Calculated properties

DFT-PBEsol run on Ca2CuO2Cl2 in I4/mmm, (100) surface, 9.6 Å film finished: γ_surf = 0.88 J/m^2
PET-OMat-S (machine-learned potential) run on WMn₂B₄ in Immm finished: atomic volume = 8.5 A^3/atom
rev-vdW-DF2 run on TiNbGe₂Si₂ in F222, (110) slab, 8.5 Å thick film finished: D(E) averaged from about 0.2 eV below to about 0.2 eV above EF = 0.592 states/eV per atom
PBEsol+D3(BJ) run on Cu in Fm-3m finished: D(E) averaged from about 0.2 eV below to about 0.2 eV above EF = 0.291 states/eV per atom, average electron speed at the Fermi level = 11.82 10⁵ m/s